Computed values

In4Pt2Hf5(100) slab (Pnma) / DFT (r2SCAN) / surface energy: 1.67 J/m2